Computed values

Compound  Symmetry  System  Method  Remark  Result
Pt  Fm-3m  P at an interstitial site ($\mathrm{P_{i}}$), PH$_{3}$ and H$_{2}$ partial pressures of 1 bar each, compound formation neglected  PBEsol on rescaled r²SCAN geometries  not checked against measurements; run without spin, though r2SCAN would give the crystal moments  log₁₀ solubility of P (P/host atomic ratio) at 100 °C -9.6; log₁₀ solubility of P (P/host atomic ratio) at 400 °C -5.1; log₁₀ solubility of P (P/host atomic ratio) at 800 °C -2.9
GaN  -  B substituting for Ga next to Li at an interstitial site ($\mathrm{B_{Ga}}$–$\mathrm{Li_{i}}$), charge +1, Cs symmetry, local vibrational mode: the 4th highest of 9, mostly of atoms other than the defect's Li and B, in a phonon gap  r²SCAN  its lab check passed, but had no case like this  Δω$_{harm}$ (¹¹B→¹⁰B at defect B) 1.5 1/cm
a shorted capacitor of wurtzite Al0.67Sc0.33N (0001) between Mo(110) electrodes  -  8 cation planes thick, ordered alloy with zigzag chains of the rarer cation, bcc Mo strained to fit the film, single domain, with 1/3 F added for each outermost cation at its top interface, polarized away from the top interface  RPBE on r²SCAN+rVV10 geometries  not checked against measurements; an interface reacted; includes any change in the interface's reconstruction  energy change from the stoichiometric interface (relative to F2 at 0 K, uncorrected) -2.71 eV per F added
reaction 1/4 [CuCl]4(g) + SiH(CH3)3(g) → Cu(s) + SiCl(CH3)3(g) + 1/2 H2(g)  -  -  CCSD(T) with measured sublimation enthalpies  -  ΔH(298 K) of reaction -0.82 eV
amorphous HfO2 with 6.7 OH per nm²  -  surface O atom (bonded to 2 H and Hf; donating an H bond to Cl, donating an H bond to O; 2.8 Å below the adsorbate-free surface's top heavy atom) beside reacted WCl6 (split into Cl5W (on Hf and O) and Cl (on Hf)), coverage 0.84 per nm²  PBEsol ΔSCF on r²SCAN+rVV10 geometries  its lab check passed, but had no case like this; one small patch, and a learned potential made the glass; other products may be lower  O 1s binding energy (referenced to the vacuum level of the adsorbate-free surface, calibrated to one measured line) 537.42 eV; ΔBE(O 1s) vs. the substrate peak 2.91 eV
bond-switch-generated a-SiO$_{2}$ of normal density  -  reaction Si-O + H2 → Si-H + H-O of one molecule with one Si-O bond, in the transition-state structure for one 1.62 Å bond of the attacked SiO4 unit, selected for a low-energy TS, the leaving O bridging 2 Si at an angle of 122°  r²SCAN+rVV10  the glass is a bond-switching model; the attacked bond doesn't fully break  partial charge of the attacked silicon from Bader analysis 3.21 e; Bader charge on the leaving O atom -1.54 e; Bader charge q of the attacking H from the incoming molecule -0.57 e; net Bader charge on the transferring H 0.55 e
MoO$_{2}$I$_{2}$(ads) on CH$_{3}$-precovered Mo(321) with a CH$_{3}$ areal density of 7.2 × 10^14 cm⁻²  -  in-plane cell area 1.11 nm²  rev-vdW-DF2  the layer rearranges into a higher form than its reference, and a lower one may exist; the search may have missed a lower arrangement of the layer  nearest-neighbor distance from adsorbate Mo to surface Mo 2.69 angstrom; minimum adsorbate–surface I–Mo distance 2.80 angstrom; minimum adsorbate–surface O–Mo distance 2.02 angstrom; longest molybdenum-iodine bond length in the adsorbate 2.84 angstrom; longest molybdenum-oxygen bond length in the adsorbate 2.08 angstrom
a-InGaZnO (In:Ga:Zn = 1:1:4)  -  O atom (bonded to 2 Ga and 1 Zn; 3.35 Å from the defect) at an O vacancy holding one H (charge -1; as H on metal; the missing O was bonded to 1 Ga and 2 Zn; nearest metals Ga at 1.6 Å, Zn at 1.7 Å, Zn at 2.3 Å, Zn at 3.1 Å and Zn at 3.2 Å)  LAK on r²SCAN geometries  such values missed their lab check; a learned potential made the glass; metals trap two of the electrons, and in HSE06 such forms are almost never as stable as charge +1  ¹⁷O C_Q 2.44 MHz
β-Si3N4(0001) with 6.0 F and 6.0 NH per nm²  -  etch step (*N)2(*NH)SiF + FNO(g) → (*N)2SiF2 + *NH(NO) (FNO breaking the Si-N back bond (to *NH)), 1.50 nm² cell  HSE06-D3(BJ)//r²SCAN+rVV10  one edge is a state of the slab's back  calculated pre-reaction bandgap of the thin slab with surface states 4.98 eV; pre-reaction highest occupied energy level of the slab with respect to vacuum -6.93 eV; lowest unoccupied orbital energy of the initial slab on the absolute vacuum scale -1.95 eV; calculated post-reaction thin-slab bandgap (products adsorbed, surface states included) 4.44 eV
the reaction CH3CH* + O* → CH2CH* + OH* on Rh(100)  -  -  optB88-vdW//rev-vdW-DF2  not checked against measurements  reaction energy with each species adsorbed separately -0.33 eV
m-O$_{2}$Zr  -  W substituting for Zr ($\mathrm{W_{Zr}}$), charge +1, spin 1/2, about C1 symmetry, nucleus: Zr with 7 O at 2.05 to 2.27 Å, 3.44 Å from the atom with the most spin  DD-PBE0 on HSE06 geometries  hardly checked against measurements for such a metal; the isotropic part is numerically unsure by about 3 MHz; the isotropic part lacks core polarization  ⁹¹Zr isotropic hyperfine coupling constant -17.1 MHz
wurtzite ZnO  P63mc  Al on Zn's site, charge +1, C3v symmetry, local vibrational mode: the 3rd highest of 5, mostly of atoms other than the defect's Al  r²SCAN  -  fraction of the mode's kinetic energy on an O atom 1.79 Å from the defect's Al (largest fraction among 4 such atoms) 0.26; fraction of the mode's kinetic energy on an O atom 1.79 Å from the defect's Al (2nd largest fraction among 4 such atoms) 0.24; KE(O)/KE(mode) for O at 1.79 Å from defect Al (3rd highest ratio of 4 such atoms) 0.23; proportion of the mode's vibrational kinetic energy localized on one O neighbor 1.79 Å from the Al of the defect (4th highest of 4 such neighbors) 0.23
CH$_{3}$OH* → CH$_{3}$* + OH* on the Ru(10-15) surface with 1.8 PhEt nm⁻² preadsorbed  -  1.69 nm² cell, PhEt: ethylbenzene  RPBE//rev-vdW-DF2  the clean surface was searched harder than the layer; only an estimate, as no saddle converged; the clean surface's cell may differ in width  ΔE$_{TS}$ relative to the clean surface (gas-phase reference for both) 0.59 eV
In-Ga-O in the amorphous phase (In:Ga at. ratio 1:1)  -  In atom (bonded to 6 O; 3.90 Å from the defect) at an O vacancy holding one H (charge +1; as H on metal; the missing O was bonded to 2 In and 1 Ga; nearest metals Ga at 1.7 Å, In at 2.2 Å, In at 2.3 Å, In at 3.6 Å and In at 3.7 Å)  LAK on r²SCAN geometries  such values missed their lab check, which had only other elements; a learned potential made the glass  ¹¹⁵In C_Q -197 MHz
a 3-atom Bi cluster on Si(111), with one CH3 on each top Si atom  -  unreacted with the surface  GGA-PBEsol  the same calculation in r2SCAN+rVV10 missed its lab check  energy of the heaped or upright form relative to the flat-lying form 0.03 eV
Co atom inserted into amorphous ZnSnO$_{3}$  -  charge state +3, E$_{F}$ at midgap, averaged over the lowest-energy site of each cell  PBEsol on r²SCAN geometries  not checked against measurements; a learned potential made the glass  dissolution energy relative to bulk Co -1.50 eV; solution energy relative to an isolated Co atom -7.32 eV